First-principles data

According to r²SCAN, without spin-orbit coupling, over all directions, La₂GaN₃ [C2/c] has an average electron effective mass of 1.17 m0.
According to HSE06 with spin-orbit coupling where it matters, over all directions, Sb₂AsS₂ [C2/m] (carriers: electrons) has an average electron effective mass of 0.23 m0.
At the HSE06 with spin-orbit coupling where it matters, over all directions level, LaCuTeS [P2₁/c] shows an average electron effective mass of 0.40 m0.
At the r²SCAN+rVV10, without spin-orbit coupling, over all directions level, Mg2CdO3 [Immm] shows an average electron effective mass of 0.30 m0.
According to HSE06 with spin-orbit coupling where it matters, over all directions, In₇Te₁₀ [R32] has an average electron effective mass of 0.42 m0.
According to r²SCAN+rVV10, without spin-orbit coupling, over all directions, double perovskite Cs₂NaBiCl₆ has an average electron effective mass of 0.66 m0.
At the r²SCAN, without spin-orbit coupling, over all directions level, RaSi₂O₅ [C2/c] shows an average electron effective mass of 0.44 m0.
According to r²SCAN+rVV10, without spin-orbit coupling, Sr2PrInTe5 [Cmc21] has an average electron effective mass of 0.32 m0.